Calculated properties

CF2O* → CFO* + F* on Co(0001) was studied in rev-vdW-DF2 (remark: this method missed its lab check), where its ETS − EIS, with the adsorbed reactant as initial state equals 0.07 eV and its transition-state energy relative to the gas-phase reactant equals -0.44 eV.
a 3-atom Pt cluster on bare GaAs(110) (lowest form found, including any reaction with the surface) was studied in rev-vdW-DF2 (remark: the same calculation in r2SCAN+rVV10 missed its lab check; it reacts with the surface, and a lower structure may well be missing; the program warned about an electronic state), where its per-atom atomisation energy of the adsorbed cluster into gas-phase atoms, leaving the clean slab equals 5.63 eV.
Within B2GP-PLYP-D3(BJ)//ωB97X-D3(BJ), the gas-phase dissociation InH2(NEt2) → InH(NEt2) + H (remark: not checked against measurements) is found to have an energy required to break the bond at T = 0 K of 2.93 eV.
Within PBEsol ΔSCF on r2SCAN+rVV10 geometries, a C atom (bonded to H and 2 C; one of 5 alike) of intact adsorbed aniline on Ru(0001), with a quarter layer of O in hcp hollows (2×2) (coverage 0.99 per nm²) (remark: its lab check passed, but had no case like this) is found to have a C 1s core-level binding energy relative to EF (calibrated against one experimental peak) of 284.32 eV.
the gas-phase dissociation SbH2(iPr)⁺ → SbH(iPr)⁺ (rearranged) + H was studied in ωB97M-V//ωB97X-D3(BJ) (remark: not checked against measurements), where its D(0 K) equals 2.04 eV.
Within transition-state theory on optB88-vdW//r2SCAN+rVV10, the reaction N-[C4H8O]* + Hf(NMe2)4 → N-Hf(NMe2)3* + [C4H8O]NMe2* (Hf(NMe2)4 = tetrakis(dimethylamido)hafnium) at a full inhibitor layer of butanal (bound by butanal → C4H8O*; 0.9 per nm²) on amorphous Si3N4 with 4.3 NH2 and 4.3 NH per nm² (1.16 nm² cell, gas at 10 Pa) (remark: not checked against measurements; its edge-sharing tetrahedra may be unusually reactive; one patch of a glass that a learned potential made; the slab has a lower form; with estimated vibrations) is found to have a decadic logarithm of the rate coefficient in s⁻¹ for reaction out of the adsorbed state at 250 °C of -7.8.
Copper diffusing by the vacancy mechanism in TiTaN2 in I41/amd, No. 141 (alloy with ordered site occupancy, diffusing atom at a N lattice site, forming a pair with a missing N atom) was studied in optB86b-vdW on r2SCAN geometries (remark: not checked against measurements), where its solute–vacancy binding enthalpy at 0 K (positive when the pair is bound) equals 0.55 eV.
Within rev-vdW-DF2, *SiH2I2 → *SiH2I + *I on NiSi2(111) (Si-terminated) (remark: not checked against measurements) is found to have a surface reaction energy ΔE, each adsorbate in its own cell of -1.08 eV.
the reactant complex of the gas-phase protolysis Rh(acac)3 + CH3OH → Rh(CH3O)(acac)2 + Hacac (singlet; Hacac: acetylacetone (enol), acac: acetylacetonate) was studied in r2SCAN-D4//ωB97X-D3(BJ) (remark: not checked against measurements), where its H(298 K) − ΣH(free reactants, 298 K) equals -37.0 kJ/mol.
the gas-phase dissociative ionization e⁻ + SnCl2(OH)2 → SnCl2(OH)⁺ + OH + 2 e⁻ was studied in CCSD(T)//ωB97X-D3(BJ) (remark: not checked against measurements), where its reaction threshold energy from thermochemistry at 0 K equals 12.23 eV.
an N vacancy near the interface of Si2N2O on Si(001) (2.6 Å into the amorphous Si2N2O from interface 2, at a site bonded to 3 Si) was studied in DFT-r2SCAN (remark: one site in one model; shallow levels aren't counted; the defect moves or rebonds away from this site; a lower state of another sort isn't counted), where its q(EF = E_VBM), Si equals 1 e and its q(EF = EC), Si equals 0.00 e.
S substituting for Ru at the Σ7 (321)[-111] symmetric tilt grain boundary in CsCl-type RuAl (1.0 solute atoms per nm²) was studied in r2SCAN + Landauer transport (remark: this method missed its lab check on pure metals' clean boundaries; may not be converged), where its ΔRA relative to the clean boundary equals 0.090 fΩ m², its AR equals 1.21 fΩ m², its average reflection probability R equals 62.3 % and its specific Landauer conductance (per unit area) equals 0.5161 ×10¹⁵ S/m².
α-cristobalite SiO2(101) with an initial single-silanol density of 4.9 nm⁻², following HCl adsorption at 2.5 nm⁻² (in-plane supercell area: 1.63 nm2) was studied in r2SCAN+rVV10, where its mean QTAIM (Bader) atomic charge in the starting surface, surface Si subsequently bonded to 1 added Cl equals 3.35 e, its avg. Bader partial charge, surface Si carrying 1 added Cl, after modification equals 3.30 e, its ⟨d(Si–O)⟩ of the intact back bonds before modification for surface Si bonded to 1 of the added Cl atoms equals 1.617 Å and its post-modification average Si–O back-bond distance (unbroken bonds) at surface Si sites with 1 added Cl equals 1.609 Å.
Ti at the Σ13 (510)[001] symmetric tilt grain boundary in bcc Mo (substituting for Mo 3.0 Å from the boundary plane, one solute atom per 0.76 nm²) was studied in DFT-r2SCAN (remark: this method missed its lab check), where its segregation energy relative to a substitutional site in bulk Mo (negative = favorable segregation) equals 0.17 eV.
Within rev-vdW-DF2, Mo(OH)Cl4 bound to the silicon-terminated (10-11) face of hexagonal-phase MoSi2 (remark: the surface itself rearranges) is found to have an internal Mo-O bond length of the adsorbate of 2.18 Å and an internal O-H bond length of the adsorbate of 0.98 Å.
the breaking of the Si-N bond by F⁻(aq) in silicon nitride modeled as the cluster Si(OH)3-NH2 (4 additional explicit H₂O, etchant at 1 mol L⁻¹, alternative pathway (associative) rather than the lowest found) was studied in PBE0-D3(BJ)/SMD//B3LYP-D4 (remark: this method missed its lab check; ωB97M-V's Si-N barriers are far below those from measured etch rates), where its overall free-energy barrier ΔG‡ (25 °C, largest climb from the reactants or any earlier minimum) equals 46.6 kJ/mol.